NaBaSb (P6<sub>3</sub>/mmc, No. 194) was studied in r²SCAN+rVV10, where its density-of-states mass of the holes equals 0.281 mₑ, its holes' distance to the next band at their edge equals 0.41 eV, its contrast between the electrons' and the holes' directions equals 6.2 and its mean mass of the heavier carrier equals 0.34 mₑ. Within DFT (r2SCAN), CrSeCl (Pmmn, No. 59) is found to have a density-of-states mass of the holes of 0.87 mₑ, a holes' distance to the next band at their edge of 0.30 eV and a holes' least distance to the next band, among the states near their edge of 0.25 eV. Within DFT (r2SCAN), TcAlGe (C2/m, No. 12) is found to have a density-of-states mass of the holes of 1.72 mₑ, a holes' distance to the next band at their edge of 0.55 eV, a holes' least distance to the next band, among the states near their edge of 0.43 eV, a contrast between the electrons' and the holes' directions of 20.4 and a mean mass of the heavier carrier of 0.58 mₑ. KSbSe<sub>2</sub> (C2/c, No. 15) was studied in r²SCAN+rVV10, where its density-of-states mass of the holes equals 1.026 mₑ, its holes' distance to the next band at their edge equals 0.44 eV and its mean mass of the heavier carrier equals 0.99 mₑ.